DFT results

MACE-MPA-0 (machine-learned potential) predicts that Mg2HgZnS4 [I-42m] has a ΔHf of -0.9 eV per atom.
rVV10 gives an ultrathin sheet of Sr2SeBr2 [R-3m] (1 layer) a ΔHf of -2.2 eV per atom.
PET-OMAD-S (machine-learned potential) gives TaWAu [P4/nmm] a ΔHf of -0.1 eV per atom.
HSE06 hybrid DFT predicts that U2Pt2In [P4/mbm] (remark: not the ground state; doubtful: it includes the strain energy of another functional's geometry) has a ΔHf of -1.1 eV per atom.